Calculated properties

* wurtzite gallium(III) nitride in P6_3mc, F-on-N substitution complexed with a Fe-on-Ga substitution, charge +1, spin 2, about Cs symmetry, nucleus: Ga with 4 N at 1.91 to 1.95 Å, 3.31 Å from the atom with the most spin: DFT-HSE06 quadrupole coupling eQVzz/h of ⁶⁹Ga -9.47 MHz, field-gradient asymmetry η 0.77, net spin on the atom (in its Voronoi cell) 0.009 electrons, net s spin on the atom (in its PAW sphere) 0.003 electrons, net p spin on the atom (in its PAW sphere) 0.005 electrons, net d spin on the atom (in its PAW sphere) 0.002 electrons
* β-Ga2O3 in C2/m, Nb on Ga's site, charge +1, spin 1/2, on the Ga site with 6 O at a mean 2.00 Å, about Cs symmetry, nucleus: Ga with 4 O at 1.82 to 1.85 Å, 3.35 Å from the atom with the most spin, mean of 2 alike: DD-PBE0 on HSE06 geometries quadrupole coupling eQVzz/h of ⁶⁹Ga 16.5 MHz, net spin on the atom (in its Voronoi cell) 0.005 electrons
* cubic diamond (carbon), substitutional Ga atom, charge +1, spin 1, about C3v symmetry, nucleus: Ga with 4 C at 1.76 to 1.82 Å, part of the defect, 1.82 Å from the atom with the most spin: r2SCAN on HSE06 geometries (remark: probably depends on the cell's size) quadrupole coupling eQVzz/h of ⁶⁹Ga -61.4 MHz, net spin on the atom (in its Voronoi cell) 0.112 electrons
* monoclinic InGaZnO4 (indium gallium zinc oxide) in P2/m, Tc-on-Ga substitution, Ga and Zn ordered in rows, charge 0, spin 2, about Cs symmetry, nucleus: Ga with 5 O at 1.91 to 2.02 Å, 3.15 Å from the atom with the most spin: PBEsol on HSE06 geometries quadrupole coupling eQVzz/h of ⁶⁹Ga 14.7 MHz, net spin on the atom (in its Voronoi cell) 0.010 electrons